Computed values

At the DFT (PBEsol) level, InB2N3 (#156) (-2.4% uniaxial strain along [0001]) (remark: doubtful: the gap is so narrow that the bands may be inverted) shows an electron band mass of 0.38 mₑ.

According to RPBE, ScBa2NbO6 (#38) (remark: doubtful) has an electron band mass of 1.62 mₑ.

According to r²SCAN+D3(BJ)-ATM, SnGeSi2O8 (#6) (+1.5% biaxial strain in the (001) plane, other dimensions held) has an electron band mass of 0.33 mₑ.

According to PBE+D3, SbSBr (Pnma) (-2% biaxial strain in the (010) plane) has an electron band mass of 0.36 mₑ.

According to DFT (PBE), HfSnCl8 (#3) (-3% uniaxial strain along [100]) (remark: doubtful) has an electron band mass of 3.45 mₑ.

At the DFT (PBEsol) level, Ba2TiSnO6 (#123) (+1.5% biaxial strain in the (001) plane) (remark: doubtful) shows an electron band mass of 0.67 mₑ.

At the DFT-LDA level, an atomically thin sheet of GeP (-1% biaxial strain in its plane) shows an electron band mass of 0.25 mₑ.

According to DFT-LDA, Mg2CdZn5O8 (#8) (-0.5% biaxial strain in the (001) plane) has an electron band mass of 0.21 mₑ.

According to r²SCAN+D3(BJ), ordered Sc0.6In0.4N (#139) has an electron band mass of 0.30 mₑ.

According to DFT-LDA, an atomically thin sheet of CdBr2 has an electron band mass of 0.43 mₑ.

According to r2SCAN meta-GGA, YGaAlN3 (P3m1) (on the lattice of InGaAlN3) has an electron band mass of 0.23 mₑ.

According to DFT (PBE), CsAlH4 (#62) has an electron band mass of 1.08 mₑ.

At the PW91 level, an atomically thin sheet of WSSe (+3.2% biaxial strain in its plane) shows an electron band mass of 0.30 mₑ.

According to revPBE+D3(BJ), LuGa2AlSe6 (R3) (remark: doubtful: the gap is so narrow that the bands may be inverted) has an electron band mass of 0.05 mₑ.

According to PBE+D3(BJ), AgCuO (Cmcm) (-3% biaxial strain in the (100) plane) has an electron band mass of 2.88 mₑ.

At the DFT (PBEsol) level, Pb2BiTaO6 (#25) (at 1.5 GPa) shows an electron band mass of 0.52 mₑ.

According to vdW-DF2, CaLa2S4 (#122) (+2% biaxial strain in the (001) plane, other dimensions held) has an electron band mass of 0.69 mₑ.

According to DFT (PBEsol), Sr2AlNbO6 (#123) (+1.5% uniaxial strain along [100]) (remark: doubtful) has an electron band mass of 0.40 mₑ.

According to DFT (PBE), BaSrTi2O6 (#123) has an electron band mass of 0.54 mₑ.

At the DFT (PBEsol) level, AlInGa2O6 (#164) shows an electron band mass of 0.24 mₑ.

According to vdW-DF-cx, InAlPCl (R3m) has an electron band mass of 0.37 mₑ.

According to DFT (PBE), Li2TaNbO6 (#148) (-1% biaxial strain in the (0001) plane) has an electron band mass of 0.61 mₑ.

According to rev-vdW-DF2, AlBN2 (#187) has an electron band mass of 0.67 mₑ.

According to DFT (PBE), AgBiO2 (#166) (+1.5% biaxial strain in the (0001) plane, other dimensions held) has an electron band mass of 0.46 mₑ.